Simulation summary

Ge at the Co position in hexagonal Co3N (1 in 18) was studied in r2SCAN meta-GGA (remark: doubtful), where its average DOS within approximately ±0.4 eV of the Fermi level equals 0.770 states/eV per atom, its spin polarisation in the vicinity of the Fermi level equals -42.84 %, its total spin moment per cell equals 16.62 μ_B and its highest spin magnetic moment among all atomic sites equals 1.601 μ_B.
Within HSE06 hybrid DFT, Sn4Se3S2 (Cm, monoclinic) is found to have a calculated bandgap energy of 0.00 eV.
Within SevenNet-l3i5 (machine-learned potential), Sr2BaCd3Pb2Te8 (C2/m) (remark: doubtful: the cell and its end members may not have kept one structure) is found to have an enthalpy of mixing ΔH_mix from the P2/m end members SrBa2PbTe4 and SrCd2PbTe4 of 32.01 meV/atom.
Within SevenNet-l3i5 (machine-learned potential), K2PdF3Br (Amm2, orthorhombic) is found to have a cell volume per atom of 21.5 Å³/atom.
Within r²SCAN+rVV10, the (111) surface of Mg2Si (Fm-3m) (14.6 Å film) is found to have an IP of 3.39 eV.
Nb at the Cr position in C15 TaCr2 (1 in 16) was studied in PET-OMat-S (machine-learned potential), where its ΔE_sub equals 0.74 eV.
Within DFT (PBEsol), Ga at the Sn position (site 1 of 2) in Pd12CuSn3 (P4/mmm, tetragonal) (1 in 6) is found to have a ΔE_sub of 0.28 eV.
Within r2SCAN meta-GGA, the (110) surface of MnCo3Ga4 (P4/mmm) (7.9 Å film) is found to have a surface energy γ of 1.41 J m-2.
A (100) slab of H2V2O5 (C2/m, monoclinic) (17.9 Å film) was studied in HSE06 hybrid DFT, where its work function φ equals 6.63 eV.
Ti2Ru6C (Fm-3m, cubic) was studied in MACE-MPA-0 (machine-learned potential), where its bulk modulus B0 equals 259 GPa.
Within DFT (PBEsol), TiRhP (F-43m, cubic) is found to have a speed of sound (longitudinal, polycrystalline) of 6.484 km/s, a transverse elastic wave velocity in the polycrystal of 3.145 km/s and a θD from elastic constants of 423.2 K.
Within HSE06 hybrid DFT, Mg2Cd4Y3Ag3 (Imm2, orthorhombic) is found to have an average DOS within approximately ±0.4 eV of the Fermi level of 0.354 states/eV per atom and an enthalpy of mixing ΔH_mix from the F-43m end members Mg2YAg and Cd2YAg of 9.251 meV/atom.
S at the As position (3-fold site) in alpha-As2Te3 (1 in 12) was studied in DFT-LDA, where its calculated electronic gap between occupied and empty levels equals 0.000 eV.
Within r²SCAN+D3(BJ), SnTe2 (R-3m) is found to have a cell volume per atom of 31.5 Å³/atom.
Within DFT (PBEsol), FePt6Pd (P4/mmm) is found to have an average DOS within approximately ±0.4 eV of the Fermi level of 1.043 states/eV per atom, a spin polarisation in the vicinity of the Fermi level of -6.85 % and a highest spin magnetic moment among all atomic sites of 3.254 μ_B.
La3GaO (P4/mmm, tetragonal) was studied in OFR2 (remark: doubtful: it includes the strain energy of another functional's geometry), where its ΔEf equals -1.39 eV per atom.
Within optPBE-vdW, a neutral Te vacancy in Y8CTe3S3 (R-3m) (30-atom cell, from the pure elements) (remark: doubtful: it includes the strain energy of another functional's geometry) is found to have a defect formation energy of 3.38 eV.
Ca2MgTe2S (Immm, orthorhombic) was studied in TASK, where its median photon energy hν for optical transitions equals 6.842 eV.
Within SG4, a (110) slab of ScNi5Al4 (P4/mmm, tetragonal) (4.1 Å film) (remark: doubtful) is found to have an average DOS within approximately ±0.2 eV of the Fermi level of 0.574 states/eV per atom.
O at the F position (site 3 of 3) in VB2F8 (C2/m, monoclinic) (12.5% O) was studied in rMS-RPBEl, where its total spin moment per cell equals 2 μ_B and its highest spin magnetic moment among all atomic sites equals 1.946 μ_B.
ZrCoNiSn (F-43m, cubic) was studied in DFT (PBEsol), where its lowest Γ-point phonon frequency excluding acoustic modes (imaginary reported as negative) equals 70.18 cm-1.
Ta4Ru5Co (C2/m, monoclinic) was studied in PET-OMat-S (machine-learned potential), where its shear modulus (VRH average) equals 102.7 GPa, its Hill Young's modulus EH equals 270.8 GPa, its highest Γ-point phonon frequency of the simulation cell equals 229.8 cm-1, its Poisson's ratio (Voigt–Reuss–Hill average) equals 0.318, its speed of sound (longitudinal, polycrystalline) equals 5.245 km/s and its transverse elastic wave velocity in the polycrystal equals 2.708 km/s.
Cd at the Ga position in Sr2Au6Ga3 (R-3c, rhombohedral) (1 in 12) was studied in DFT (PBEsol), where its average DOS within approximately ±0.4 eV of the Fermi level equals 0.350 states/eV per atom.
Within r²SCAN+rVV10, Sn at the As position (site 2 of 2) in Cs2As3 (Fmmm, orthorhombic) (1 in 18) (remark: doubtful) is found to have a calculated widest gap in the density of states around EF of 0.266 eV.
A sheet of HfVSe3Te (Cm) (1 layer) was studied in HISS, where its net magnetic moment μ equals 0.28 μ_B/atom.
The (110) surface of Ba2PN3 (Cmcm) (16.4 Å film) was studied in HSE06 hybrid DFT, where its calculated direct band gap equals 1.606 eV.
Within HSE06 hybrid DFT, the neutral N self-interstitial in Sc2In3AlN6 (Cm, monoclinic) (24-atom cell) is found to have a calculated widest gap in the density of states around EF of 1.282 eV, a calculated electronic gap between occupied and empty levels of 1.282 eV, a total spin moment per cell of 0.998 μ_B and a highest spin magnetic moment among all atomic sites of 0.272 μ_B.
Y at the La position in KLaS2 (R-3m, rhombohedral) (1 in 7) was studied in PET-OMat-S+D3(BJ) (machine-learned potential), where its ΔE_sub equals 0.05 eV.
BaSrLi2Bi2Te6 (Pm, monoclinic) was studied in WC, where its electron effective mass m* equals 0.20 m0.
Within DFT (PBEsol), Cu7Ag (P-6m2, hexagonal) is found to have a ΔEf of 0.06 eV per atom.
A (001) slab of PtPd4Cu4 (I4/mmm, tetragonal) (5.6 Å film) was studied in r2SCAN meta-GGA, where its surface energy γ equals 1.76 J m-2.
Within HSE06 hybrid DFT, W at the Cr position in LaCrFeP2 (I-4m2, tetragonal) (1 in 5) is found to have an average DOS within approximately ±0.4 eV of the Fermi level of 0.325 states/eV per atom, a spin polarisation in the vicinity of the Fermi level of 4.52 %, a total spin moment per cell of 18.92 μ_B and a highest spin magnetic moment among all atomic sites of 2.271 μ_B.